[PBE+D3(BJ)] CuTlSe2 in I-42d: theoretical band gap = 0.0 eV
[PBEsol] W in Im-3m, (110) surface, 4.5 Å film: surface energy = 3.4 J/m² [observed: W (Im-3m): mean surface energy 2.9 J/m² (crystal-vapour)]
[PBE] tetragonal cupric oxide (CuO) in P4_2/mmc, tetragonal (remark: doubtful): energy of formation = -0.5 eV per atom [observed: CuO (C2/c): formation enthalpy -156.1 kJ/mol, or -0.80874 eV/atom (from enthalpy of combustion of the metal)]
[PBEsol] cubic TaFe3 in Fm-3m, cubic: density = 11.76 g/cm³, mean distance to the nearest neighbour = 2.519 Å, lattice constant a = 5.817 Å, mean distance from Ta to its 8 nearest neighbours = 2.519 Å, mean distance from Fe to its 8 nearest neighbours = 2.519 Å